First-principles data

r2SCAN+U run on MnZrO3 (R3c) finished: bulk modulus = 176 GPa
r2SCAN run on RhPd5Zn6 (Cmmm) finished: resistivity times mean free path along worst axis = 16.2 ×10⁻¹⁶ Ω m²
r2SCAN+rVV10 run on Ni(IO3)2·4H2O (P21/c) finished: other spins edge below the valence band top = 0.14 eV, other spins edge above the conduction band bottom = 0.21 eV
r2SCAN run on LiYS2 (R-3m) finished: mean Bader basin volume (Li) = 4.0 Å³, mean Bader basin volume (Y) = 14.1 Å³, mean Bader basin volume (S) = 31.8 Å³